At the r²SCAN level, the Co3NiTa2(11-20) surface [R-3m, rhombohedral] shows a surface energy of 2.77 J/m2.

According to AMSET (on r2SCAN's bands), AlAsTeZn [R3m, rhombohedral] (light: sun, lifetime: 1, gap: HSE06, bands: semilocal) has a mobility of electrons in the cell of 909.7 cm²/(V s) and a mobility of holes in the cell of 237.7 cm²/(V s).